Calculated properties

Crystal, Space group, Case, Functional, Result
AuCu2Ti, Fm-3m, -, HSE06, computed band gap 0.0 eV
HfS(110) surface, I41md, thickness t = 11.9 Å, LDA, work function 3.3 eV
CeCu2K2S4, C2/m, -, r2SCAN, volume 22 Å³/atom
Ag2BiF8Sr, P-1, "neutral point defect Bi_Ag, calculated in a cell of 36 atoms", r2SCAN-L, density of states within about 0.4 eV of the Fermi level 0.505 states/eV per atom